Calculated properties

Q: What does r2SCAN+rVV10 give for CuHg2AlTe4 (Pmn21)?
A: The nonpolar reference energy per atom above the polar state is 213 meV per atom.

Q: What does r2SCAN+SOC give for MgCd₃Te₄ (I4̄2m)?
A: The intrinsic conductivity normalised by the relaxation time τ at 900 K is 0.00067 ×10¹⁸ per Ω m s.